Computed values

* a-InGaZnO (In:Ga:Zn = 3:1:1), In atom (bonded to 5 O at 2.07 to 2.18 Å), non-defective cell, melt-quench realization 6: HSE06 on r2SCAN geometries (remark: such values missed their lab check, which had only other elements; a learned potential made the glass) ¹¹⁵In NQCC (C_Q) 122 MHz
* a-InGaZnO (In:Ga:Zn = 2:1:3), In atom (bonded to 6 O; 3.65 Å from the defect) at an O vacancy holding one H (charge +1; as H on metal; the missing O was bonded to 4 In; nearest metals In at 2.1 Å, In at 2.2 Å, In at 2.4 Å, In at 2.7 Å and Zn at 3.0 Å): DFT (r2SCAN) (remark: such values missed their lab check, which had only other elements; a learned potential made the glass) ¹¹⁵In NQCC (C_Q) 232 MHz, quadrupole asymmetry parameter η 0.46
* amorphous indium gallium oxide with an atomic In:Ga ratio of 2:1, In atom (bonded to 6 O; 3.99 Å from the defect) at an O vacancy (charge +2; the missing O was bonded to 3 In; nearest metals In at 2.2 Å, In at 2.3 Å, In at 2.5 Å, In at 3.4 Å and In at 3.4 Å): DFT (r2SCAN) (remark: such values missed their lab check, which had only other elements; a learned potential made the glass) ¹¹⁵In NQCC (C_Q) -200 MHz, quadrupole asymmetry parameter η 0.62
* a-InGaZnO4 (cooling rate 270 K/ps), In atom (with a share of the trapped electrons; neighbours O at 2.10, 2.14, 2.26, 2.29 and 2.61 Å; nearest metal Zn at 2.87 Å; 1.84 Å from the defect) at an O vacancy with one H 2.3 Å away (charge -1; as H on metal; the missing O was bonded to 2 In and 2 Zn; the metals nearest to the vacant site are Zn at 1.6 Å, In at 1.8 Å, Zn at 1.9 Å, In at 2.3 Å and Ga at 3.4 Å): DFT (r2SCAN) (remark: such values missed their lab check, which had only other elements; a learned potential made the glass; it may ionize in a larger cell; metals trap two of the electrons, and in HSE06 such forms are almost never as stable as charge +1) ¹¹⁵In NQCC (C_Q) 324 MHz, quadrupole asymmetry parameter η 0.73